DFT results

clean (-111) surface of monoclinic HfO2, ordered monolayer of the phosphonic acid C11H23O3P (R-PO(OH)2 → RPO3H* + H*, R = undec-10-enyl, H* on a surface anion), 4.58 molecules/nm², 2 per cell / r²SCAN+rVV10 on rev-vdW-DF2 geometries (remark: not checked against measurements; a proton has passed between the heads, so the equation gives their average form) / energy change per molecule on reaction of the gas with the uncoated surface (negative if energy is released): -3.66 eV
neutral H atom interacting with a neutral Rb atom in vacuum, state: lowest found, energy reference: free atoms / scalar-relativistic ωB97M-V (remark: not checked against measurements) / E_int at R = 2 Å: -1.609 eV
Ta2N (tantalum heminitride) [No. 162], Cl_i defect, minimum-energy position, for HCl decomposing to dissolved Cl and free H2 / r²SCAN+rVV10 on rescaled r²SCAN geometries (remark: not checked against measurements; the lowest interstitial has a host atom off its site, which may take a high barrier to reach) / E_sol (no ZPE): 6.11 eV / solution energy with zero-point vibrational energy (ZPVE) evaluated at the r2SCAN level: 6.13 eV
Hf(NEtMe)4 adsorbed on bare Pt(111), molecularly adsorbed at 0.60 per nm² / vdW-DF2 (remark: the same calculation in r2SCAN+rVV10 missed its lab check) / adsorption energy E_ads (negative = exothermic): -2.44 eV
F_Se defect in a free-standing 2H-MoSe2 monolayer / dielectric-dependent range-separated hybrid r²SCAN (remark: such values missed their lab check) / ε(+/0) − Ev: 1.20 eV / Ec − ε(+/0): 1.23 eV / (+1/0) transition level referenced to vacuum: -4.78 eV / ε(0/-) − Ev: 2.21 eV / Ec − ε(0/-): 0.23 eV / (0/-1) transition level referenced to vacuum: -3.78 eV
Cu (copper) [No. 225], vacancy-trapped iodine, I coordinated by 12 Cu / r²SCAN (remark: rough, from a coarse k-mesh) / V_rel: 16.4 Å^3
quartz (silicon(IV) oxide) [No. 154], Na_i defect, net spin moment: 0 μB for charge +1, 1 μB for charge 0 / HSE06 (remark: one charge is never the lowest (negative U); such energies were too low in their lab check) / E_abs for electron photoemission to the conduction band from q = 0 (vertical): 3.79 eV / vertical PL energy, valence band hole captured by the defect at q = 0: 4.03 eV
a-Si2N2O (NH2: 1.7 nm⁻², OH: 3.4 nm⁻², NH: 3.4 nm⁻²), AsH3 adsorbed, 1.18 nm² periodic slab model / transition-state theory on r²SCAN+rVV10 (remark: not checked against measurements; one patch of a glass that a learned potential made; the slab has a lower form) / Arrhenius desorption activation energy of the intact molecule at 250 °C: 0.21 eV / log10 of the frequency factor for molecular desorption in s⁻¹ at 250 °C: 14.7 / 150 °C rate constant for desorption as the intact molecule, as log10(k/s⁻¹): 12.2 / 250 °C rate constant for desorption as the intact molecule, as log10(k/s⁻¹): 12.7 / 350 °C rate constant for desorption as the intact molecule, as log10(k/s⁻¹): 13.0 / 450 °C rate constant for desorption as the intact molecule, as log10(k/s⁻¹): 13.2
the gas-phase dissociative electron attachment e⁻ + Ti(C5Me5)(OMe) → Ti(OMe) + C5Me5⁻ / PBE0-D3(BJ)//ωB97X-D3(BJ) (remark: not checked against measurements; a ground state's spin is unsure) / thermodynamic energy threshold E_thr at 0 K: 3.06 eV
an isolated pair of neutral Ca and Pb atoms, lowest electronic state found, positive if the Pb end is positive / scalar-relativistic r²SCAN / electric dipole moment at an internuclear distance of 2.2 Å: -4.62 D / electric dipole moment at an internuclear distance of 2.4 Å: -2.39 D / electric dipole moment at an internuclear distance of 2.6 Å: -2.92 D
the reaction CH3OH* → CH3O* + H* on Si-terminated NiSi2(111) / harmonic transition-state theory on optB88-vdW//rev-vdW-DF2 (remark: the same calculation in rev-vdW-DF2 missed its lab check on barriers) / log10 of the forward rate coefficient in s⁻¹ at 200 °C: 10.2 / log10 of the forward rate coefficient in s⁻¹ at 300 °C: 10.6 / log10 of the forward rate coefficient in s⁻¹ at 400 °C: 10.9 / log10(k_rev/s⁻¹) at 300 °C, per site at unit coverages: -0.7 / log10 of the reactive sticking coefficient at 300 °C: -1.6
the gas-phase dissociative ionization e⁻ + SiH3(NC4H8) → SiH2(NC4H8)⁺ + H + 2 e⁻, ligand: pyrrolidino / r²SCAN-D4//ωB97X-D3(BJ) (remark: not checked against measurements) / thermodynamic energy threshold E_thr at 0 K: 9.83 eV
amorphous 1:1:2 indium-gallium-zinc oxide, O atom (bonded to 1 In, 1 Ga and 2 Zn; 2.68 Å from the defect) at an O vacancy (charge 0; the missing O was bonded to 2 In and 2 Zn; nearest metals Zn at 1.7 Å, In at 2.0 Å, In at 2.1 Å, Zn at 2.4 Å and In at 3.2 Å) / r²SCAN (remark: such values missed their lab check; a learned potential made the glass) / ¹⁷O C_Q: -3.42 MHz / EFG asymmetry parameter η: 0.52
Hf–O bond cleavage in Hf(OH)3-OHf(OH)3 (a cluster model of HfO2) by H2SO4 in aqueous solution, extra explicit H2O: 3, etchant: 1 mol/L, preassociated, pathway: metal binds incoming ligand first / PBE0-D3(BJ)/SMD//B3LYP-D4 (remark: this method missed its lab check; in ωB97M-V/SMD it lies below a neighboring minimum, so is no barrier from that side; includes the metal's uptake of water; the metal may hold too few waters; forms with a further bridge, which can be much lower, were left out) / ΔG‡(TS2, H transfer) measured from the separated reactants at 25 °C: -115.7 kJ/mol
diamond cubic Si [Fd-3m], Sn on Si's site next to interstitial H, net spin 1 μB at charge 0 and 0 μB at charge -1 / HSE06 (remark: one charge is never the lowest (negative U)) / ε(0/-) − Ev: 0.58 eV / Ec − ε(0/-): 0.56 eV
hydrogenated amorphous carbon (a-C:H) with 36% H (modelled as C96H54), one Ar atom, at one cell's lowest site, centred 2.8 Å from the nearest atom of the undisturbed glass, closest contact Ar to H 2.80 Å / PBE0-D3(BJ) on r²SCAN+rVV10 geometries (remark: not checked against measurements; the glass is a bond-switching model) / solution energy (relative to the free gas, negative if bound): -0.24 eV
amorphous InGaZnO4, In atom (bonded to 6 O; to 5 O without the defect; 2.95 Å from the defect) at interstitial H (charge -1; as a hydroxyl; nearest metals Zn at 2.5 Å, Zn at 2.5 Å, Ga at 2.7 Å, In at 2.9 Å and Ga at 3.0 Å) / r²SCAN (remark: not checked against measurements; a learned potential made the glass; it may ionize in a larger cell; metals trap two of the electrons, and in HSE06 such forms are almost never as stable as charge +1; without the cell's charged background, about 0.2 eV higher per unit of positive charge; with the core hole its sign may differ) / ΔEB(In 1s, initial state) with respect to the pristine-film In average: 0.13 eV / initial-state In 1s core-level shift (CLS) from the same atom's binding energy in the pristine structure: -0.21 eV
amorphous 4:1:1 indium-gallium-zinc oxide, O atom (bonded to 1 In, 1 Ga and 2 Zn; 2.50 Å from the defect) at interstitial H (charge +1; as a hydroxyl; nearest metals Ga at 2.5 Å, In at 2.5 Å, In at 2.5 Å, Zn at 2.7 Å and In at 3.3 Å) / r²SCAN (remark: not checked against measurements; a learned potential made the glass; without the cell's charged background, about 0.2 eV higher per unit of positive charge; with the core hole its sign may differ) / ΔEB(O 1s, initial state) with respect to the pristine-film O average: 0.05 eV / initial-state O 1s core-level shift (CLS) from the same atom's binding energy in the pristine structure: 0.10 eV
β-trisilicon tetranitride, Ta_i defect, charge +1, spin 1, about S6 symmetry, nucleus: Si with 4 N at 1.71 to 1.77 Å, 2.82 Å from the atom with the most spin, mean of 6 alike / PBEsol on HSE06 geometries / atomic spin population (Voronoi partitioning): 0.019 electrons
the gas-phase dissociation Hf(MeCp)(NMe2)2⁻ → Hf(MeCp)(NMe2) + NMe2⁻ / ωB97M-V//ωB97X-D3(BJ) (remark: not checked against measurements; a ground state's spin is unsure; spin-contaminated; more diffuse functions might bind the anion more) / 0 K dissociation energy: 3.42 eV
SiBrI(ads) → SiBr(ads) + I(ads) on Si-terminated TaSi2(10-12) / RPBE//rev-vdW-DF2 (remark: not checked against measurements; the surface itself rearranges) / reaction energy at infinite separation of the adsorbed species: -0.73 eV
bare Ru(0001), (1-ethyl-1,4-cyclohexadiene)(ethylbenzene)ruthenium adsorbed on a full inhibitor layer of acetylacetone (enol) (bound by Hacac → C5H7O2* + ½ H2; 2.5 per nm²), 1.57 nm² cell, gas at 10 Pa / transition-state theory on r²SCAN+rVV10 (remark: not checked against measurements; with estimated vibrations) / log10 θ_mol,eq (fractional, non-reactive) at 250 °C: -6.1
CuAu-ordered AlAs2Ga [No. 115], W_Al defect, ordered phase of the alloy / HSE06 / closest tungsten–arsenic distance, charge state -1: 2.42 Å / W dopant offset from the lattice site at q = -1: 0.04 Å
gaseous Mo(PhEt)(CO)3⁻, doublet, anion of: tricarbonyl(ethylbenzene)molybdenum / ωB97X-D3(BJ) / Hirshfeld charge of the molybdenum atom: 0.28 e / Hirshfeld charge on the ethylbenzene ligand: -0.46 e / minimum Hirshfeld charge on a single CO ligand: -0.28 e / highest Hirshfeld charge on any carbonyl ligand: -0.26 e / integrated spin density on the Mo atom (Hirshfeld partitioning): 0.07 / Hirshfeld spin population on the ethylbenzene ligand: 0.86